DFT results

RPBE on r²SCAN geometries run on RhSi in No. 62, iridium impurity atoms dissolved, rich limits set by the pure elements or spontaneous vacancies, ignoring other compounds (remark: not checked against measurements) finished: equilibrium activation energy of diffusion as an interstitial, from its most stable site (Rh-rich) = 3.69 eV, equilibrium activation energy of diffusion as an interstitial, from its most stable site (Si-rich) = 5.27 eV